We ran DFT (r2SCAN) on V₄AlSn [P4/mmm] and found that its bare intraband plasma frequency ħω_p is 2.05 eV, its minimum principal-axis bare plasma energy ħω_p,min is 0.92 eV, its lowest plasmon energy is 18.41 eV, its opaque-surface solar absorptance α_sol is 47 %, its VLT (10 nm film) is 16 % and its width of the photon-energy range with hyperbolic dispersion is 0.00 eV.

When Sr₂Ni₄ZnAs₃ [P4̄m2] is calculated with DFT (r2SCAN), the bare intraband plasma frequency ħω_p is 3.78 eV, the minimum principal-axis bare plasma energy ħω_p,min is 2.88 eV, the lowest plasmon energy is 15.28 eV, the negative of the ratio of the real to the imaginary part of the permittivity at 633 nm is 0.45, the opaque-surface solar absorptance α_sol is 44 % and the VLT (10 nm film) is 40 %.

When YbPdSb [Pnma] is calculated with DFT (r2SCAN), the bare intraband plasma frequency ħω_p is 2.84 eV, the minimum principal-axis bare plasma energy ħω_p,min is 2.42 eV, the lowest plasmon energy is 13.62 eV, the opaque-surface solar absorptance α_sol is 56 %, the VLT (10 nm film) is 38 % and the width of the photon-energy range with hyperbolic dispersion is 0.00 eV.

We ran DFT (r2SCAN) on La₂CoAuN [P4/mmm] and found that its bare intraband plasma frequency ħω_p is 3.49 eV, its lowest plasmon energy is 10.55 eV, its negative of the ratio of the real to the imaginary part of the permittivity at 633 nm is 0.16, its opaque-surface solar absorptance α_sol is 45 %, its VLT (10 nm film) is 34 % and its average interband contribution to Im(ε) in the 800–2500 nm range is 29.

When ScPd₂In₂ [P3̄m1] is calculated with DFT (r2SCAN), the bare intraband plasma frequency ħω_p is 4.76 eV, the minimum principal-axis bare plasma energy ħω_p,min is 4.11 eV, the lowest plasmon energy is 11.44 eV, the opaque-surface solar absorptance α_sol is 47 %, the VLT (10 nm film) is 24 % and the width of the photon-energy range with hyperbolic dispersion is 0.00 eV.

We ran DFT (r2SCAN) on Pt₅Cu₂ [C2/c] and found that its bare intraband plasma frequency ħω_p is 3.33 eV, its minimum principal-axis bare plasma energy ħω_p,min is 2.90 eV, its negative of the ratio of the real to the imaginary part of the permittivity at 633 nm is 0.67, its opaque-surface solar absorptance α_sol is 27 %, its VLT (10 nm film) is 19 % and its width of the photon-energy range with hyperbolic dispersion is 0.00 eV.

When CaNi3P2 [C2/m] is calculated with DFT (r2SCAN), the bare intraband plasma frequency ħω_p is 2.50 eV, the minimum principal-axis bare plasma energy ħω_p,min is 1.79 eV, the lowest plasmon energy is 18.32 eV, the negative of the ratio of the real to the imaginary part of the permittivity at 633 nm is 0.11, the opaque-surface solar absorptance α_sol is 47 % and the VLT (10 nm film) is 32 %.

When V₃W₄Mo₄ [C2/m] is calculated with DFT (r2SCAN), the bare intraband plasma frequency ħω_p is 6.25 eV, the minimum principal-axis bare plasma energy ħω_p,min is 5.79 eV, the lowest plasmon energy is 10.83 eV, the negative of the ratio of the real to the imaginary part of the permittivity at 633 nm is 0.04, the opaque-surface solar absorptance α_sol is 35 % and the VLT (10 nm film) is 17 %.

We ran DFT (r2SCAN) on Ba₂ZnIn₃Al₄ [P4̄m2] and found that its bare intraband plasma frequency ħω_p is 3.69 eV, its minimum principal-axis bare plasma energy ħω_p,min is 1.90 eV, its lowest plasmon energy is 11.27 eV, its opaque-surface solar absorptance α_sol is 41 %, its VLT (10 nm film) is 15 % and its width of the photon-energy range with hyperbolic dispersion is 0.00 eV.

When CaRhSi₂ [Cmcm] is calculated with DFT (r2SCAN), the bare intraband plasma frequency ħω_p is 5.25 eV, the minimum principal-axis bare plasma energy ħω_p,min is 3.66 eV, the lowest plasmon energy is 16.40 eV, the negative of the ratio of the real to the imaginary part of the permittivity at 633 nm is 0.38, the opaque-surface solar absorptance α_sol is 42 % and the VLT (10 nm film) is 42 %.

When Y₂Cu₂Si₃ [Cmcm] is calculated with DFT (r2SCAN), the bare intraband plasma frequency ħω_p is 2.83 eV, the minimum principal-axis bare plasma energy ħω_p,min is 1.86 eV, the lowest plasmon energy is 15.87 eV, the opaque-surface solar absorptance α_sol is 48 %, the VLT (10 nm film) is 21 % and the width of the photon-energy range with hyperbolic dispersion is 0.00 eV.

When Mg₂Ir₂Ge [P4/mbm] is calculated with DFT (r2SCAN), the bare intraband plasma frequency ħω_p is 4.66 eV, the minimum principal-axis bare plasma energy ħω_p,min is 3.47 eV, the lowest plasmon energy is 14.45 eV, the opaque-surface solar absorptance α_sol is 47 %, the VLT (10 nm film) is 25 % and the width of the photon-energy range with hyperbolic dispersion is 0.64 eV.

When VRuIrGa [F4̄3m] is calculated with DFT (r2SCAN), the bare intraband plasma frequency ħω_p is 2.36 eV, the lowest plasmon energy is 20.61 eV, the opaque-surface solar absorptance α_sol is 46 %, the VLT (10 nm film) is 12 % and the average interband contribution to Im(ε) in the 800–2500 nm range is 18.

We ran DFT (r2SCAN) on Cr₃N₂ [R3̄c] and found that its bare intraband plasma frequency ħω_p is 2.15 eV, its lowest plasmon energy is 13.89 eV, its opaque-surface solar absorptance α_sol is 45 %, its VLT (10 nm film) is 22 % and its average interband contribution to Im(ε) in the 800–2500 nm range is 34.

We ran DFT (r2SCAN) on MgHf₂ZrRh₄ [R3̄m] and found that its bare intraband plasma frequency ħω_p is 4.87 eV, its minimum principal-axis bare plasma energy ħω_p,min is 4.79 eV, its lowest plasmon energy is 12.58 eV, its opaque-surface solar absorptance α_sol is 47 %, its VLT (10 nm film) is 42 % and its width of the photon-energy range with hyperbolic dispersion is 0.00 eV.

We ran DFT (r2SCAN) on Mg2Rh3Te [P-3m1] and found that its bare intraband plasma frequency ħω_p is 3.51 eV, its minimum principal-axis bare plasma energy ħω_p,min is 3.43 eV, its lowest plasmon energy is 17.66 eV, its opaque-surface solar absorptance α_sol is 45 %, its VLT (10 nm film) is 25 % and its width of the photon-energy range with hyperbolic dispersion is 0.00 eV.

We ran DFT (r2SCAN) on Zr₆RuIr [I4/mmm] and found that its bare intraband plasma frequency ħω_p is 3.92 eV, its minimum principal-axis bare plasma energy ħω_p,min is 3.03 eV, its lowest plasmon energy is 13.09 eV, its opaque-surface solar absorptance α_sol is 39 %, its VLT (10 nm film) is 18 % and its width of the photon-energy range with hyperbolic dispersion is 0.00 eV.

When SrCu2AlSi [Imm2] is calculated with DFT (r2SCAN), the bare intraband plasma frequency ħω_p is 5.04 eV, the minimum principal-axis bare plasma energy ħω_p,min is 4.37 eV, the lowest plasmon energy is 13.99 eV, the opaque-surface solar absorptance α_sol is 45 %, the VLT (10 nm film) is 28 % and the width of the photon-energy range with hyperbolic dispersion is 0.00 eV.

When ZrPt9Ga2 [P4/mmm] is calculated with DFT (r2SCAN), the bare intraband plasma frequency ħω_p is 3.51 eV, the minimum principal-axis bare plasma energy ħω_p,min is 3.34 eV, the opaque-surface solar absorptance α_sol is 42 %, the VLT (10 nm film) is 11 %, the width of the photon-energy range with hyperbolic dispersion is 0.00 eV and the average interband contribution to Im(ε) in the 800–2500 nm range is 28.

When LaAg₃Sn₂ [C2/m] is calculated with DFT (r2SCAN), the bare intraband plasma frequency ħω_p is 3.63 eV, the minimum principal-axis bare plasma energy ħω_p,min is 2.70 eV, the lowest plasmon energy is 11.66 eV, the opaque-surface solar absorptance α_sol is 43 %, the VLT (10 nm film) is 22 % and the width of the photon-energy range with hyperbolic dispersion is 0.00 eV.

When ZrTi₂ZnC [P4/mmm] is calculated with DFT (r2SCAN), the bare intraband plasma frequency ħω_p is 2.25 eV, the lowest plasmon energy is 9.41 eV, the opaque-surface solar absorptance α_sol is 50 %, the VLT (10 nm film) is 20 % and the average interband contribution to Im(ε) in the 800–2500 nm range is 19.

We ran DFT (r2SCAN) on Ba2Pd4SnAs3 [P-4m2] and found that its bare intraband plasma frequency ħω_p is 3.95 eV, its minimum principal-axis bare plasma energy ħω_p,min is 2.43 eV, its lowest plasmon energy is 12.40 eV, its negative of the ratio of the real to the imaginary part of the permittivity at 633 nm is 0.68, its opaque-surface solar absorptance α_sol is 43 % and its VLT (10 nm film) is 55 %.

We ran DFT (r2SCAN) on β′-AuZn and found that its bare intraband plasma frequency ħω_p is 9.66 eV, its negative of the ratio of the real to the imaginary part of the permittivity at 633 nm is 1.0, its opaque-surface solar absorptance α_sol is 18 %, its VLT (10 nm film) is 28 % and its average interband contribution to Im(ε) in the 800–2500 nm range is 10.

We ran DFT (r2SCAN) on Sn₃SbAs₄ [Cmmm] and found that its bare intraband plasma frequency ħω_p is 7.87 eV, its lowest plasmon energy is 16.30 eV, its negative of the ratio of the real to the imaginary part of the permittivity at 633 nm is 0.80, its opaque-surface solar absorptance α_sol is 21 %, its VLT (10 nm film) is 9 % and its width of the photon-energy range with hyperbolic dispersion is 0.00 eV.